Simulation summary

a-SiO2 (1.4 free OH nm⁻²), etch step (*O)SiF3 + HF(g) + H2O(g) → *OH + H2O(g) + SiF4(g) (HF breaking the last Si-O back bond, with H2O as the proton's relay; once the site has reacted with 2 HF), surface Si with pre-reaction bonds to F of 1.56, 1.57 and 1.58 Å and to O of 1.59 Å, of which the 1.59 Å one breaks, lateral cell area 1.45 nm²; HSE06-D3(BJ)//r2SCAN+rVV10 (remark: not checked against measurements; a lower adsorbed state, with the proton already passed, may exist; one patch of a glass that a learned potential made; one site of one small amorphous model; the surface is metastable, as it has a lower form); combined adsorption energy E_ads of both molecules in the pre-reaction complex (negative if favourable) -1.55 eV
a-InGaZnO4 at a low density of 4.75 g/cm³, O atom (bonded to 3 In and 1 Ga; 2.89 Å from the defect) at interstitial H (charge +1; as a hydroxyl; nearest metals Zn at 2.5 Å, In at 2.6 Å, Ga at 2.6 Å, Zn at 2.6 Å and Zn at 2.8 Å); DFT-r2SCAN (remark: not checked against measurements; a learned potential made the glass; includes a lasting rearrangement of the glass; without the cell's charged background, about 0.2 eV higher per unit of positive charge; with the core hole its sign may differ); initial-state O 1s core-level binding energy shift relative to the O average in the defect-free film 0.41 eV; defect-induced initial-state shift in the O 1s binding energy of the same atom -0.17 eV
net reaction Ru(PF3)5(gas) + 15 CH3CH2OH(gas) → Ru(solid) + 15 CH3CHO(gas) + 5 PH3(gas) + 15 HF(gas); rev-vdW-DF2 (remark: this method missed its lab check, putting depositions too far uphill); electronic contribution to the reaction energy 22.53 eV; Gibbs free energy of reaction at 200 °C and 1 bar partial pressure of each gas 5.44 eV; Gibbs free energy of reaction at 300 °C and 1 bar partial pressure of each gas 2.52 eV; Gibbs free energy of reaction at 400 °C and 1 bar partial pressure of each gas -0.41 eV
a-Si3N4 with an areal density of 4.3 per nm² for NH2 and 4.3 per nm² for NH, tetrakis(dimethylamido)hafnium adsorbed on a full inhibitor layer of CF3COOH (bound by CF3COOH + NH2* → C2O2F3* + NH3; 3.4 per nm²), less one molecule per cell,, 1.16 nm² surface unit cell; rev-vdW-DF2//r2SCAN+rVV10 (remark: not checked against measurements; one patch of a glass that a learned potential made; the slab has a lower form); molecular E_ads, negative for exothermic adsorption -0.67 eV
Si (Fd-3m), Te dopant at an Si lattice site, 1/2⟨110⟩{001} Lomer edge dislocation,, Burgers vector 1/2⟨110⟩, line along ⟨110⟩, glide plane (001), core structure: 5/7 ring, one defect per 15.4 Å of line; DFT-r2SCAN (remark: the crystal between the cell's cores is strongly sheared); distance between Te and its closest neighboring atom at the core, charge +1 2.67 angstrom; Löwdin charge on Te at the dislocation core in charge state +1 0.25 e; Hirshfeld μ(Te), core site, charge state +1 0.05 Bohr magnetons; separation between the most favourable binding site and the centre of the dislocation core in charge state +1 3.0 angstrom; excess Voronoi volume, in the undecorated dislocation core, of the lowest-energy site for defect charge +1 20.7 %
breakup of surface-bound CCHC into adsorbed CHC and a C adatom on the (111) face of rhodium already carrying 13.9 oxygen atoms per square nanometer, 1.01 nm² surface supercell; rev-vdW-DF2 (remark: this method missed its lab check on clean surfaces' barriers; the saddle has no imaginary mode on a rigid slab; the surface itself rearranges; the layer rearranges into a higher form than its reference, and a lower one may exist; the barrier may be too low, as DFT didn't follow the whole path); coverage-induced shift of the transition-state energy from its clean-surface value, both relative to the gas phase 4.61 eV
BCl2⁻ + OH channel of dissociative attachment to BCl2(OH) in the gas phase; r2SCAN-D4//ωB97X-D3(BJ) (remark: not checked against measurements); thermodynamic threshold (T = 0 K) 4.94 eV
surface reaction CH3CH_ads → CH3C_ads + H_ads on single-crystal Co(0001); r2SCAN+rVV10//rev-vdW-DF2 (remark: not checked against measurements); reaction energy E_rxn, non-interacting separate adsorbates -0.49 eV
β-Ga2O3 (C2/m), interstitial Ta; DFT-r2SCAN; nearest-neighbour Ta–O distance, charge state +5 1.97 angstrom; nearest-neighbour Ta–O distance, charge state +3 1.91 angstrom
reaction SiF(NHSiH3)3 + NH2OH → SiF(ONH2)(NHSiH3)2 + SiH3(NH2) in aqueous solution, pure water as a continuum only, non-dissociated solutes at 1 mol/L; DLPNO-CCSD(T)/CBS//B3LYP-D4 plus ωB97M-V/SMD solvation (remark: checked against only a few measurements); ΔG at 25 °C -21.3 kJ/mol
gas-phase dissociative ionization e⁻ + ZrCl4(PMe3) → ZrCl4 + PMe3⁺ + 2 e⁻; B2GP-PLYP-D3(BJ)//ωB97X-D3(BJ) (remark: not checked against measurements); thermodynamic threshold (T = 0 K) 8.86 eV
non-crystalline HfO2 with 6.7 surface OH groups per square nanometer, reaction MoCl5 → MoCl4* + Cl* at a full inhibitor layer of acetic acid (bound by AcOH + OH* → C2H3O2* + H2O; 6.7 per nm²), at a gas pressure of 10 Pa, in a 1.19 nm² simulation cell; transition-state theory on r2SCAN+rVV10 (remark: not checked against measurements; from a constrained structure, not a true saddle; one patch of a glass that a learned potential made; with estimated vibrations); Arrhenius activation energy for reaction from the adsorbed state (400 °C) 5.11 eV; log10 of the pre-exponential factor for the reaction from the adsorbed state in s⁻¹ at 400 °C 13.2; base-10 logarithm of the unimolecular rate constant from the adsorbed state in s⁻¹ at 400 °C -25.1; log10 of the reaction probability per surface collision at 400 °C -34.4
Mo(110) (clean surface), ordered monolayer of the carboxylic acid C13H10O2 (R-COOH → RCOO* + ½ H2, R = biphenyl-4-yl), surface density 4.77 molecules per nm², 2 in each cell; rev-vdW-DF2 (remark: this kind of calculation missed its lab check); monolayer thickness (top atom of the uncoated surface to top atom of the molecules, excluding H) 11.2 angstrom
reaction RuH* + H* → Ru* + H2* on Ru/Si-terminated CsCl-type RuSi(110); rev-vdW-DF2 (remark: this method missed its lab check; a lower path, on which other bonds change too, may exist); Ea relative to separately adsorbed reactants 1.36 eV
zinc-blende GeSi (F-43m), Zn_Ge defect; DD-RSH-CAM (remark: may be too deep); (-/0) level relative to the valence band maximum 0.33 eV; (-/0) level's depth below the conduction band minimum 0.68 eV; (2-/-) level relative to the valence band maximum 0.61 eV; (2-/-) level's depth below the conduction band minimum 0.40 eV
gas-phase dissociative ionization e⁻ + RuCp → Ru⁺ + Cp + 2 e⁻; ωB97M-V//ωB97X-D3(BJ) (remark: not checked against measurements; unsure, as CCSD(T) disagrees; an atom's spin-orbit lowering may be too small); thermodynamic threshold (T = 0 K) 10.21 eV
gas-phase reaction Si(CH3)3(OC(CH3)(CHC(CH3)(O))) → Si(CH3)3(OH) + CH3C(O)CHCCH2; r2SCAN+rVV10//PBE0-D3(BJ) (remark: not checked against measurements); ΔHr(T = 298 K) 132.2 kJ/mol
surface reaction CNH2_ads → CNH_ads + H_ads on single-crystal Cu(111); rev-vdW-DF2 (remark: this method missed its lab check); Ea from the adsorbed reactant 1.50 eV
amorphous In2O3, H atom (neighbours In at 1.85 Å (which has 5 O), In at 1.89 Å (4 O); nearest O at 2.66 and 2.80 Å) at an O vacancy holding one H (charge +1; as H on metal; the missing O was bonded to 3 In; nearest metals In at 1.6 Å, In at 2.2 Å, In at 2.4 Å, In at 3.1 Å and In at 3.8 Å); LAK on r2SCAN geometries (remark: such values missed their lab check, which had only other elements; a learned potential made the glass; includes a lasting rearrangement of the glass); NQCC C_Q for ²H 0.065 MHz; electric field gradient asymmetry parameter 0.34
MoSi2(s) formation via MoCl5(g) + 13/4 SiH3CH3(g) → MoSi2(s) + 5/4 SiCl4(g) + 13/4 H2(g) + 13/4 CH4(g); RPBE//rev-vdW-DF2 (remark: this method missed its lab check, putting depositions too far uphill); electronic contribution to the reaction energy -5.40 eV; Gibbs free energy of reaction at 200 °C and 1 bar partial pressure of each gas -6.74 eV; Gibbs free energy of reaction at 300 °C and 1 bar partial pressure of each gas -7.03 eV; Gibbs free energy of reaction at 400 °C and 1 bar partial pressure of each gas -7.31 eV
Pt (single atom) / free-standing pristine 1L GaS; RPBE on r2SCAN+rVV10 geometries (remark: the same calculation in r2SCAN+rVV10 missed its lab check); depth of the deepest binding site below the free-atom energy (positive if bound) 4.21 eV; energy at the top of the pass-through barrier, relative to the atom far from the sheet -1.60 eV
aqueous conversion of [In(C2H3O2)2(H2O)4]⁺ (octahedral, singlet, ligand bound by 2 carboxyl O) to [In(C2H3O2)2(H2O)5]⁺ (pentagonal bipyramidal, singlet, ligand bound by 2 carboxyl O), balanced by liquid water; ligand, in any protonation state: acetate; ωB97M-V/SMD//B3LYP-D4 with 12 explicit outer waters and a learned potential's vibrations (remark: not checked against measurements; unsure by about 10 kJ/mol); standard Gibbs energy change at 25 °C 30.0 kJ/mol
aqueous cleavage of the Si-O bond of Si(CH3)2-O in the ring Si(CH3)2O(SiH2O)2 (a cluster model of a low-k organosilicate) by F⁻, explicit solvation by 3 further H2O, 1 mol dm⁻³ etchant, by an associative mechanism; ωB97M-V/SMD//B3LYP-D4 (remark: this method missed its lab check); ΔG‡ at 25 °C (maximum rise in G from the reactants or any prior minimum) 64.2 kJ/mol; per-bond log10 TST rate (rate in s⁻¹) for 1 M etchant at T = 25 °C 1.5; log_10 of the per-bond second-order Eyring rate constant (M⁻¹ s⁻¹) at 25 °C in the dilute limit 1.5